First-principles data

formula	symmetry	system	theory	result	measured
monoclinic In<sub>4</sub>AlGaAs<sub>4</sub>Sb<sub>2</sub>	No. 5	-	PBEsol	average volume per atom 28.3 Å3/atom	-
orthorhombic HfZrN<sub>2</sub>	No. 51	W<sub>Hf</sub>, dopant: W, 12.5%	PBE	average DOS within approximately ±0.4 eV of the Fermi level 0.281 states/eV per atom	-
rhombohedral Nb<sub>2</sub>WMo<sub>2</sub>	No. 166	(10-11) surface plane, 11.3 Å thick	PBEsol	γ<sub>surf</sub> 3.35 J m⁻²	-
orthorhombic Cd<sub>4</sub>HgTe<sub>5</sub>	No. 44	(1 0 0) surface plane, 9.2 Å thick	PBEsol	γ<sub>surf</sub> 0.25 J m⁻²	-
tetragonal La<sub>2</sub>H<sub>5</sub>	No. 141	F<sub>H</sub> (14-fold site), dopant: F, 5%	PBEsol	average DOS within approximately ±0.4 eV of the Fermi level 0.177 states/eV per atom	-
W2SSeTe2	P3m1	neutral Te-on-W antisite (next to 3 S and 3 Te), 24-atom cell, from the pure elements	rev-vdW-DF2	ΔE<sub>f</sub> 3.93 eV	-
orthorhombic TiNiAl<sub>4</sub>	No. 38	Al<sub>Ni</sub><sup>0</sup>, supercell size: 36 atoms	TPSS	average DOS within approximately ±0.4 eV of the Fermi level 0.424 states/eV per atom	-
delta-AuSn	P63/mmc	(10-10) surface, 3.8 Å film	PBEsol	average DOS within approximately ±0.2 eV of the Fermi level 0.643 states/eV per atom	-
trigonal InAlN<sub>2</sub>	No. 156	(11-20) surface plane, 5.0 Å thick	PBE	calculated lowest direct bandgap 0.730 eV	Al0.5In0.5N (alloy, wurtzite, P63mc): optical gap = 2.56 eV (film, sputtered on sapphire, degenerate n-type 10^20-10^21 cm-3, Burstein-Moss shifted)
CuAl2-type Zr<sub>2</sub>Ni	-	(1 0 1) surface plane, 10.0 Å thick	LDA	average DOS within approximately ±0.2 eV of the Fermi level 1.174 states/eV per atom	-
monoclinic Ga<sub>3</sub>AlO<sub>6</sub>	No. 8	V<sub>O</sub><sup>0</sup> (site 5 of 6), relative to the pure elements, supercell of 30 atoms	PBEsol	ΔE<sub>f</sub> 4.37 eV	-
rhombohedral SnSi<sub>4</sub>C<sub>5</sub>	No. 160	V<sub>Sn</sub><sup>0</sup>, relative to the pure elements, supercell of 40 atoms	PBEsol	ΔE<sub>f</sub> 4.36 eV	-